Calculated properties

When InGa3NSb3 (P3m1) is calculated with WC, the DOS within ~0.2 eV of EF is 0.242 states/eV per atom. When Co2AgSb4 (R-3m) is calculated with hybrid DFT (HSE06), the DOS within ~0.2 eV of EF is 0.299 states/eV per atom, the modulus of rigidity (Hill average) is 28.92 GPa, the aggregate Young's modulus Y (VRH) is 78.82 GPa, the single-crystal elastic constant C11 is 149.5 GPa, the single-crystal elastic constant C12 is 88.23 GPa and the single-crystal elastic constant C13 is 71.18 GPa. We ran DFT (r2SCAN) on CoAg6 (R-3m) and found that its DOS within ~0.2 eV of EF is 0.378 states/eV per atom, its spin polarisation in the vicinity of the Fermi level is -34.54 % and its maximum site-projected spin moment is 2.036 μ_B. When PtTe2 (P21/c) is calculated with DFT (LDA), the DOS within ~0.2 eV of EF is 0.430 states/eV per atom.